Simulation summary

clean (0001) facet of Co, reaction Zr(NMe2)4 → Zr(NMe2)3* + NMe2* (Zr(NMe2)4 = tetrakis(dimethylamido)zirconium), 0.84 nm² cell, gas at 10 Pa / transition-state theory on rev-vdW-DF2//r2SCAN+rVV10 (remark: this method missed its lab check on sticking probabilities; crowded by its periodic images; the product can fall back, so it assumes a further step that takes 1 s) / log10 of the net rate per site in s⁻¹, ignoring competing reactions (150 °C): -2.3 / log10 of the net rate per site in s⁻¹, ignoring competing reactions (250 °C): -1.8 / log10 of the net rate per site in s⁻¹, ignoring competing reactions (350 °C): -2.0 / log10 of the net rate per site in s⁻¹, ignoring competing reactions (450 °C): -4.1
amorphous Ta2O5 with 4.7×10¹⁴ OH/cm², reaction [C2H3O2]H* + Ru(EtCp)2 → [C2H3O2]Ru(EtCp)* + EtCpH (Ru(EtCp)2 = bis(ethylcyclopentadienyl)ruthenium) at a full inhibitor layer of acetic acid (bound by AcOH + OH* → C2H3O2* + H2O; 3.9 per nm²), 1.27 nm² cell, gas at 10 Pa / transition-state theory on optB88-vdW//r2SCAN+rVV10 (remark: not checked against measurements; one patch of a glass that a learned potential made; the reference layer relaxed to a lower form; the slab has a lower form; with estimated vibrations) / log10 of the net rate per site in s⁻¹, ignoring competing reactions (150 °C): -8.5 / log10 of the net rate per site in s⁻¹, ignoring competing reactions (250 °C): -6.6 / log10 of the net rate per site in s⁻¹, ignoring competing reactions (350 °C): -5.4
clean (110) facet of W, reaction Hf(NEtMe)4 → C12H31HfN4* + H* (by C-H scission; Hf(NEtMe)4 = tetrakis(ethylmethylamido)hafnium) at a full inhibitor layer of pyridine (bound by pyridine → C5H4N* + ½ H2; 4.7 per nm²), 1.48 nm² cell, gas at 10 Pa / transition-state theory on r2SCAN+rVV10 (remark: not checked against measurements; an unconfirmed saddle; assumes that the H is carried off; the inhibitors move aside, over an unknown barrier; with estimated vibrations) / log10 of the net rate per site in s⁻¹, ignoring competing reactions (150 °C): -22.3 / log10 of the net rate per site in s⁻¹, ignoring competing reactions (250 °C): -19.5 / log10 of the net rate per site in s⁻¹, ignoring competing reactions (350 °C): -17.5
bare TiN(100), reaction MoCp2H2 → C10H11Mo* + H* (by C-H scission, with the H going to the surface's N; MoCp2H2 = bis(cyclopentadienyl)dihydridomolybdenum), 1.16 nm² cell, gas at 10 Pa / transition-state theory on optB88-vdW//r2SCAN+rVV10 (remark: r2SCAN+rVV10 missed its lab check on sticking probabilities; a higher saddle may lie on the way; crowded by its periodic images; the adsorbed molecule has a nearly broken bond; the product can fall back, so it assumes a further step that takes 1 s; with estimated vibrations) / log10 of the net rate per site in s⁻¹, ignoring competing reactions (150 °C): -12.9 / log10 of the net rate per site in s⁻¹, ignoring competing reactions (250 °C): -10.3 / log10 of the net rate per site in s⁻¹, ignoring competing reactions (350 °C): -8.5 / log10 of the net rate per site in s⁻¹, ignoring competing reactions (450 °C): -7.4
clean (0001) facet of Ru, reaction Hf(NMe2)4 → C8H23HfN4* + H* (by C-H scission; Hf(NMe2)4 = tetrakis(dimethylamido)hafnium) at a full inhibitor layer of chlorotrimethylsilane (bound by SiMe3Cl → SiC3H8Cl* + ½ H2; 1.9 per nm²), 1.57 nm² cell, gas at 10 Pa / transition-state theory on optB88-vdW//r2SCAN+rVV10 (remark: not checked against measurements; an unconfirmed saddle; assumes that the H is carried off; other bonds change too; the inhibitors move aside, over an unknown barrier; with estimated vibrations) / log10 of the net rate per site in s⁻¹, ignoring competing reactions (150 °C): 4.1 / log10 of the net rate per site in s⁻¹, ignoring competing reactions (250 °C): 4.1 / log10 of the net rate per site in s⁻¹, ignoring competing reactions (350 °C): 4.0
unpassivated a-HfO2 slab without adsorbates, reaction MoCl5 → MoCl4* + Cl* at a full inhibitor layer of butanethiol (bound by BuSH → C4H9S* + H*; 0.8 per nm²), 1.19 nm² cell, gas at 10 Pa / transition-state theory on rev-vdW-DF2//r2SCAN+rVV10 (remark: not checked against measurements; from a constrained structure, not a true saddle; its electronic state is in doubt; one patch of a glass that a learned potential made; the product can fall back, so it assumes a further step that takes 1 s; with estimated vibrations) / log10 of the net rate per site in s⁻¹, ignoring competing reactions (250 °C): 2.4 / log10 of the net rate per site in s⁻¹, ignoring competing reactions (400 °C): 1.9 / log10 of the net rate per site in s⁻¹, ignoring competing reactions (550 °C): 1.4
a-Si3N4 surface bearing 4.3 NH2 groups and 4.3 NH groups per nm², reaction N-[C2H6ClSi]* + Ru(EtCp)2 → N-Ru(EtCp)* + [C2H6ClSi]EtCp (Ru(EtCp)2 = bis(ethylcyclopentadienyl)ruthenium) at a full inhibitor layer of dichlorodimethylsilane (bound by SiMe2Cl2 + H* → SiC2H6Cl* + HCl; 2.6 per nm²), 1.16 nm² cell, gas at 10 Pa / transition-state theory on ωB97M-V//r2SCAN+rVV10 (remark: not checked against measurements; from a constrained structure, not a true saddle; its edge-sharing tetrahedra may be unusually reactive; one patch of a glass that a learned potential made; the final products' energy is unknown; the slab has a lower form; with estimated vibrations) / log10 of the net rate per site in s⁻¹, ignoring competing reactions (150 °C): -65.1 / log10 of the net rate per site in s⁻¹, ignoring competing reactions (250 °C): -53.0 / log10 of the net rate per site in s⁻¹, ignoring competing reactions (350 °C): -44.7
dried a-SiO2 substrate with strained Si exposed at the surface and free OH at 1.4 groups/nm², reaction Ge2H6 → GeH3* + GeH3* (opening one of the surface's Si-O bonds), 1.45 nm² cell, gas at 10 Pa / transition-state theory on optB88-vdW//r2SCAN+rVV10 (remark: r2SCAN+rVV10 missed its lab check on sticking probabilities; one patch of a glass that a learned potential made; the product can fall back, so it assumes a further step that takes 1 s; the slab has a lower form; with estimated vibrations) / log10 of the net rate per site in s⁻¹, ignoring competing reactions (150 °C): -8.6 / log10 of the net rate per site in s⁻¹, ignoring competing reactions (250 °C): -7.5 / log10 of the net rate per site in s⁻¹, ignoring competing reactions (350 °C): -8.2 / log10 of the net rate per site in s⁻¹, ignoring competing reactions (450 °C): -8.8
amorphous TiO2 with 4.1 OH per nm², reaction HfCpCl3 → Hf(C5H5)Cl2* + Cl* (HfCpCl3 = trichloro(cyclopentadienyl)hafnium), 1.46 nm² cell, gas at 10 Pa / transition-state theory on rev-vdW-DF2//r2SCAN+rVV10 (remark: this method missed its lab check on sticking probabilities; one patch of a glass that a learned potential made; the product can fall back, so it assumes a further step that takes 1 s; the product is barely a minimum; the saddle may be that of another motion) / log10 of the net rate per site in s⁻¹, ignoring competing reactions (150 °C): -3.6 / log10 of the net rate per site in s⁻¹, ignoring competing reactions (250 °C): -5.2 / log10 of the net rate per site in s⁻¹, ignoring competing reactions (350 °C): -6.7 / log10 of the net rate per site in s⁻¹, ignoring competing reactions (450 °C): -7.8
a-WO3 with 4.1 OH/nm² (W native oxide model), reaction O-H* + MoOCl4 → O-MoOCl3* + HCl, 1.46 nm² cell, gas at 10 Pa / transition-state theory on HSE06-D3(BJ)//r2SCAN+rVV10 (remark: r2SCAN+rVV10 missed its lab check on sticking probabilities; a lower path may exist; one patch of a glass that a learned potential made; the saddle may be that of another motion) / log10 of the net rate per site in s⁻¹, ignoring competing reactions (150 °C): 3.6 / log10 of the net rate per site in s⁻¹, ignoring competing reactions (250 °C): 3.0 / log10 of the net rate per site in s⁻¹, ignoring competing reactions (350 °C): 2.5 / log10 of the net rate per site in s⁻¹, ignoring competing reactions (450 °C): 2.2
clean (110) facet of Mo, reaction Mo(CO)6 → Mo(CO)5* + CO* at a full inhibitor layer of pivalic acid (bound by tBuCOOH → C5H9O* + O* + ½ H2; 2.6 per nm²), 1.54 nm² cell, gas at 10 Pa / transition-state theory on rev-vdW-DF2//r2SCAN+rVV10 (remark: not checked against measurements; with estimated vibrations) / log10 of the net rate per site in s⁻¹, ignoring competing reactions (150 °C): -31.5 / log10 of the net rate per site in s⁻¹, ignoring competing reactions (250 °C): -26.2 / log10 of the net rate per site in s⁻¹, ignoring competing reactions (350 °C): -22.5
clean (111) facet of Cu, reaction [C2H5O]* + Hf(OtBu)4 → OtBu* + [C2H5O]Hf(OtBu)3 (Hf(OtBu)4 = tetrakis(tert-butoxo)hafnium) at a full inhibitor layer of ethanol (bound by EtOH → C2H5O* + ½ H2; 4.7 per nm²), 1.48 nm² cell, gas at 10 Pa / transition-state theory on optB88-vdW//r2SCAN+rVV10 (remark: not checked against measurements; a surface atom is drawn up, over an unknown barrier; no saddle was found; the products lie above the transition state; with estimated vibrations) / log10 of the net rate per site in s⁻¹, ignoring competing reactions (150 °C): -10.3 / log10 of the net rate per site in s⁻¹, ignoring competing reactions (250 °C): -8.1 / log10 of the net rate per site in s⁻¹, ignoring competing reactions (350 °C): -6.5
amorphous InGaZnO4 with 6.9×10¹⁴ OH/cm², reaction O-H* + Ru(EtCp)2 → O-Ru(EtCp)* + EtCpH (Ru(EtCp)2 = bis(ethylcyclopentadienyl)ruthenium) at a full inhibitor layer of butanethiol (bound by BuSH + OH* → C4H9S* + H2O; 5.2 per nm²), 1.16 nm² cell, gas at 10 Pa / transition-state theory on optB88-vdW//r2SCAN+rVV10 (remark: not checked against measurements; from a constrained structure, not a true saddle; one patch of a glass that a learned potential made; the final products' energy is unknown; the slab has a lower form; with estimated vibrations) / log10 of the net rate per site in s⁻¹, ignoring competing reactions (150 °C): -60.0 / log10 of the net rate per site in s⁻¹, ignoring competing reactions (250 °C): -48.9 / log10 of the net rate per site in s⁻¹, ignoring competing reactions (350 °C): -41.3
amorphous Al2O3 with 7.2 OH per nm², reaction O-H* + MoF6 → O-MoF5* + HF at a full inhibitor layer of butylphosphonic acid (bound by BuPO3H2 + OH* → PC4H10O3* + H2O; 5.4 per nm²), less one molecule per cell,, 1.11 nm² cell, gas at 10 Pa / transition-state theory on optB88-vdW//r2SCAN+rVV10 (remark: not checked against measurements; one patch of a glass that a learned potential made; the reference layer relaxed to a lower form; the slab has a lower form; with estimated vibrations) / log10 of the net rate per site in s⁻¹, ignoring competing reactions (250 °C): -4.1 / log10 of the net rate per site in s⁻¹, ignoring competing reactions (400 °C): -3.6 / log10 of the net rate per site in s⁻¹, ignoring competing reactions (550 °C): -3.2
hydroxylated monoclinic ZrO2(-111), with 4.5 bridging OH per nm², reaction [C4H9S]* + HfCl4 → Cl* + [C4H9S]HfCl3 at a full inhibitor layer of butanethiol (bound by BuSH + OH* → C4H9S* + H2O; 3.0 per nm²), less one molecule per cell,, 1.33 nm² cell, gas at 10 Pa / transition-state theory on HSE06-D3(BJ)//r2SCAN+rVV10 (remark: not checked against measurements; from a constrained structure, not a true saddle; the adsorbed product is only the whole precursor, with a bridging ligand; the products lie above the transition state; the top may be a constrained point on the way into the layer; with estimated vibrations) / log10 of the net rate per site in s⁻¹, ignoring competing reactions (150 °C): -24.3 / log10 of the net rate per site in s⁻¹, ignoring competing reactions (250 °C): -15.9 / log10 of the net rate per site in s⁻¹, ignoring competing reactions (350 °C): -10.2
hydrogen-terminated silicon (110) surface with one H atom on each topmost Si, reaction Si-H* + MoO2Cl2 → Si-MoO2Cl* + HCl, 1.25 nm² cell, gas at 10 Pa / transition-state theory on optB88-vdW//r2SCAN+rVV10 (remark: r2SCAN+rVV10 missed its lab check on sticking probabilities; a higher saddle may lie on the way; a spin crossing wasn't calculated; from a constrained structure, not a true saddle; the product isn't quite the equation's; with estimated vibrations) / log10 of the net rate per site in s⁻¹, ignoring competing reactions (150 °C): -7.8 / log10 of the net rate per site in s⁻¹, ignoring competing reactions (250 °C): -6.4 / log10 of the net rate per site in s⁻¹, ignoring competing reactions (350 °C): -5.4 / log10 of the net rate per site in s⁻¹, ignoring competing reactions (450 °C): -4.7